Cd diffusion along the Σ9 (221)[1-10] symmetric tilt grain boundary in fcc Cu was studied in r²SCAN (remark: this method missed its lab check; may depend on the cell's width), where its activation energy difference relative to bulk diffusion, along the easiest direction equals -0.92 eV and its E_a,gb(min) − E_a,bulk + ΔE_seg equals -1.33 eV.
Substitutional zirconium on the tungsten site in 2H-tungsten(IV) selenide (Δμ_i = 0 for all elements, relative to the elemental phases) was studied in rev-vdW-DF2 with HSE06 band edges (remark: not checked against measurements), where its defect formation energy E^f for a mid-gap Fermi level equals -1.53 eV and its ground-state defect charge for E_F − E_V = E_g/2 equals -2 e.
CaRu₂As₂ in I4/mmm, no. 139 (r2SCAN-optimized geometry) was studied in r2SCAN with spin–orbit coupling, where its ρ₀λ product along a (constant mean free path approximation) equals 25.4 ×10⁻¹⁶ Ω m², its ρ₀λ product along c (constant mean free path approximation) equals 15.5 ×10⁻¹⁶ Ω m² and its ρλ product (constant mean free path, from the direction-averaged conductivity) equals 21.0 ×10⁻¹⁶ Ω m².
Within r²SCAN, an O atom (bonded to 2 In and 1 Zn; to 3 In and 1 Zn without the defect; 1.61 Å from the defect) at an O vacancy holding two H (charge +2; as one H on metal and a hydroxyl; the missing O was bonded to 2 In, 1 Ga and 1 Zn; nearest metals In at 1.6 Å, Ga at 2.4 Å, In at 2.5 Å, Zn at 2.8 Å and In at 3.7 Å) in amorphous indium gallium zinc oxide with an atomic ratio of In:Ga:Zn = 4:1:1 (remark: such values missed their lab check; a learned potential made the glass) is found to have a ¹⁷O quadrupole coupling C_Q (eQV_zz/h) of -2.16 MHz and an asymmetry parameter η of the electric field gradient tensor of 0.48.
Fe on In's site in ZnInGaO4 in R3m (ordered model, charge +2, 3 unpaired electrons, no free-carrier scattering, 1e20 defects/cm³, averaged over directions) was studied in HSE06 (partly with r2SCAN force constants) + T-matrix and Boltzmann transport (remark: the same calculation in r2SCAN missed its lab check on dopants that give free carriers; the defect's scattering is probably a little low; leaves out scattering by the defect's spin or reorientation; the change in the bonds probably reaches beyond the atoms calculated; the real, disordered material conducts heat much less well), where its κ_L (300 K, boundary MFP 20 nm) equals 4.99 W/(m·K), its κ_L (300 K, boundary MFP 100 nm) equals 8.46 W/(m·K) and its κ_L (300 K, boundary MFP 1000 nm) equals 14.3 W/(m·K).
solid Zn2(C10H24N3O)2(Et)2 (C10H24N3O has SMILES CN(C)CC([O-])(CN(C)C)CN(C)C) (molecular crystal, space group P-1, 1 formula unit per primitive cell) was studied in rev-vdW-DF2 (remark: this method missed its lab check on differences between like compounds; melting and decomposition are ignored; this method overstates metal-organics' vapor pressures, on average over tenfold; this functional's sublimation energies depend on the pseudopotentials), where its log₁₀(P_sat/Pa) at 25 °C equals -4.3, its log₁₀(P_sat/Pa) at 100 °C equals 0.1, its log₁₀(P_sat/Pa) at 150 °C equals 2.2, its log₁₀(P_sat/Pa) at 200 °C equals 3.8 and its temperature at which the vapour pressure of the solid reaches 1 Torr equals 421 K.
Within r²SCAN, an In atom (bonded to 6 O at 2.04 to 2.58 Å) in amorphous indium gallium zinc oxide with an atomic ratio of In:Ga:Zn = 2:1:1 (no defects, quench #5) (remark: such values missed their lab check, which had only other elements; a learned potential made the glass) is found to have a nuclear quadrupole interaction constant C_Q(¹¹⁵In) of -201 MHz and an asymmetry parameter η of the electric field gradient tensor of 0.54.
The reaction O-H* + RuO4 → O* and (RuO4·H)* on amorphous MoO₃ with 4.1 × 10¹⁴ OH/cm² (model of Mo native oxide) (slab cell with a surface area of 1.46 nm²) was studied in r2SCAN+rVV10 (remark: not checked against measurements; one patch of a glass that a learned potential made), where its energy change of reaction from isolated reactants to adsorbed products equals 0.45 eV.
the reaction CH3N* → CH2N* + H* on Si-terminated MnP-type RhSi(011) (axes b < a < c) was studied in r2SCAN+rVV10//rev-vdW-DF2 (remark: the same calculation in rev-vdW-DF2 missed its lab check), where its transition-state energy relative to the adsorbed reactant equals 0.39 eV.
O2 on Se's site in free-standing monolayer PdSe2 (pentagonal) was studied in rev-vdW-DF2 (remark: such values missed their lab check), where its acceptor ionization energy (0/−) equals 1.60 eV, its charge-state transition level (0/−) under the CBM equals -0.21 eV and its ε(0/-1) vs. vacuum equals -4.00 eV.
Within rev-vdW-DF2, the reaction H2* + Br* → HBr* + H* on Si/Ti-terminated C54-TiSi2(131) (axes a < b < c) (remark: DFT didn't follow the whole path) is found to have a length of the breaking H-H bond at the TS of 1.90 Å, a H-Br separation at the saddle point for the nascent bond of 1.46 Å, a magnitude of the TS imaginary frequency with the slab atoms held fixed of 385 1/cm, a total net Bader charge of the adsorbed species in the TS geometry of -0.50 e and a ΔE_ZPE‡ for the forward reaction of -0.05 eV.
Al on La's site in Al2La in Fd-3m was studied in RPBE + dilute-defect thermodynamics with r2SCAN vibrations (remark: not checked against measurements), where its log10 of the equilibrium defect concentration per lattice site at 400 °C in the stoichiometric crystal equals -10.8, its log₁₀ of the thermal-equilibrium defect concentration per lattice site at 400 °C for an 0.2 at.% Al excess equals -2.7 and its log₁₀ of the thermal-equilibrium defect concentration per lattice site at 400 °C for an 0.2 at.% La excess equals -20.5.
Within PBE0-D3(BJ)/SMD//B3LYP-D4, the aqueous cleavage of the Ge-O bond of Ge(OH)3-OSiH3 (a cluster model of SiGe's oxide) by NH3 (3 further explicit waters, etchant at 1 mol/L, associative path) (remark: this method missed its lab check; in ωB97M-V/SMD it lies below a neighboring minimum, so is no barrier from that side) is found to have a ΔG‡ of TS4 (Ge–O bond scission) measured from the separated reactants at 25 °C of 52.6 kJ/mol.
Within LAK on r2SCAN geometries, a Ga atom (bonded to 4 O; 2.75 Å from the defect) at interstitial H (charge +1; as a hydroxyl; nearest metals Zn at 2.3 Å, Zn at 2.5 Å, Zn at 2.5 Å, In at 2.6 Å and Ga at 2.7 Å) in amorphous indium gallium zinc oxide with an atomic ratio of In:Ga:Zn = 1:1:4 (remark: such values missed their lab check; a learned potential made the glass) is found to have a C_Q(⁷¹Ga) of -15.1 MHz.
the aqueous cleavage of the Si-N bond of Si(NH2)3-NHSiH3 (a cluster model of silicon nitride) by acetic acid (3 extra explicit H2O, [etchant] = 1 M, associative pathway) was studied in B3LYP-D4/C-PCM (remark: this method missed its lab check; probably overstates the barrier, as another protonated group would leave first; ωB97M-V's Si-N barriers are far below those from measured etch rates), where its rise in G at 25 °C evaluated between the same two points as the ωB97M-V barrier equals 86.3 kJ/mol.
Sb on In's site in bixbyite In2O3 in Ia-3 (charge +2, on the In site with 6 O at 2.18 Å, atom: In with 6 O at 2.10 to 2.33 Å, 3.4 Å from the defect) was studied in r2SCAN ΔSCF (remark: such values missed their lab check, which had only other elements), where its In 3d binding energy shift with respect to the corresponding site in the pristine bulk equals 0.86 eV, its In 3d core-level binding energy shift relative to the average over In sites in the perfect crystal equals 0.87 eV, its initial-state contribution to the In 3d core-level shift relative to the same site in the perfect crystal equals 0.86 eV and its final-state term of the In 3d CLS (referenced to the equivalent site in the defect-free bulk) equals 0.00 eV.
Within r2SCAN+rVV10, the band of the symmetric C-H stretch of CH3 bonded to C (one mode per cell) at the reacting site after the step O-H* + Si(nPr)(OMe)3 → O-Si(nPr)(OMe)2* + MeOH on α-cristobalite SiO₂(101) surface with 4.9 single silanol groups per nm² (A_cell = 1.6 nm²) (remark: such values missed their lab check in r2SCAN+rVV10; the product may have lower forms) is found to have a harmonic frequency of 3009 1/cm, a Morse-estimated fundamental ν_01 of 2881 1/cm and an ω_harm (D in place of H) of 2164 1/cm.
Within r2SCAN + transition-state theory with r2SCAN vibrations, nickel monosilicide in Pnma, no. 62 (Si-rich by 0.2 at.%) (remark: this method missed its lab check on diffusion in compounds; a lower path may exist) is found to have an E_a of Si net-transport diffusivity (not tracer) at 300 °C, ∥ c of 2.25 eV, a log₁₀(D_c / cm² s⁻¹) for net Si transport at 100 °C (non-tracer) of -34.9, a log₁₀(D_c / cm² s⁻¹) for net Si transport at 300 °C (non-tracer) of -24.3, a log₁₀(D_c / cm² s⁻¹) for net Si transport at 400 °C (non-tracer) of -21.3, a D_0,c(Si), net-transport diffusivity, not tracer of 3e-05 cm²/s and a V_a of D_Si parallel to the c-axis (net-transport diffusivity, not tracer) of 0.40 atomic volumes.
Within rev-vdW-DF2, Al(N(CH3)2)2Cl adsorbed on Al/Rh-terminated RhAl(110) is found to have a change in zero-point vibrational energy (ZPVE) upon adsorption of 0.05 eV, a total net Bader charge summed over the adsorbate atoms of -0.31 e, a ΔΦ (after minus before adsorption) at one adsorbate per 1.01 nm² of -0.43 eV and an upper end of the adsorbate's harmonic vibrational spectrum of 2996 1/cm.
Within ωB97X-D3(BJ), gaseous MoCpH(CO)2⁻ (doublet, anion of: dicarbonyl(cyclopentadienyl)hydridomolybdenum) is found to have a Hirshfeld ρ_spin(Cp) of 0.10, a Hirshfeld spin density on the terminal H of the central Mo atom of 0.02, a lowest Hirshfeld spin population among the carbonyl ligands of 0.07 and a maximum Hirshfeld spin population on a single CO ligand of 0.12.
Within r2SCAN with half a core hole, an O atom (neighbours Ga at 1.85 Å (which has 4 O), Zn at 1.96 Å (4 O), Zn at 2.06 Å (4 O), In at 2.27 Å (6 O); 2.86 Å from the defect) at an O vacancy (charge +2; the missing O was bonded to 1 In, 1 Ga and 2 Zn; nearest metals Zn at 2.4 Å, In at 2.4 Å, Zn at 2.6 Å, Ga at 2.8 Å and Ga at 3.6 Å) in amorphous indium gallium zinc oxide with an atomic ratio of In:Ga:Zn = 1:1:2 (broadening = 1 eV, energy calibrated to expt. ZnO peak) (remark: such values missed their lab check; a learned potential made the glass; includes a lasting rearrangement of the glass) is found to have an oxygen K-edge XAS onset (0.25 Mb cross-section threshold) of 531.81 eV, an O K-edge XAS centroid (528–548 eV) of 539.05 eV, a position of the 1st of 5 absorption peaks at the O K edge of 533.8 eV, an energy of the 2nd of 5 maxima in the oxygen K-edge X-ray absorption spectrum of 537.1 eV, an O K-edge absorption peak energy (3rd of 5 peaks) of 538.4 eV and an energy position of peak 4 of 5 in the O K-edge X-ray absorption near-edge structure of 543.1 eV.
Within r2SCAN + T-matrix and Boltzmann transport, an interstitial fluorine atom in cubic boron monoarsenide in F4̄3m, no. 216 (charge state -1, free-carrier scattering neglected) (remark: this method missed its lab check on dopants that give free carriers) is found to have a threshold defect concentration (10% decrease in lattice thermal conductivity κ_lat, 300 K) of 1.4e+18 cm^-3 and a threshold defect concentration (50% decrease in lattice thermal conductivity κ_lat, 300 K) of 1.6e+19 cm^-3.
Within scalar-relativistic ωB97M-V, a single gas-phase pair of neutral Cl and Ti atoms (unrestricted formalism, lowest electronic state obtained) (remark: unlike r2SCAN's) is found to have a net number of unpaired electrons at 0.8 Å of 3, a net number of unpaired electrons at 1 Å of 3, a net number of unpaired electrons at 1.1 Å of 3, a net number of unpaired electrons at 1.8 Å of 1 and a net number of unpaired electrons at 2 Å of 1.
cobalt triphosphide skutterudite was studied in optB88-vdW//rev-vdW-DF2 (remark: not checked against measurements), where its ΔG_f at T = 200 °C (harmonic, reference states: solid Co, black P) equals -0.464 eV/atom, its ΔG_f at T = 300 °C (harmonic, reference states: solid Co, black P) equals -0.456 eV/atom and its ΔG_f at T = 400 °C (harmonic, reference states: solid Co, black P) equals -0.449 eV/atom.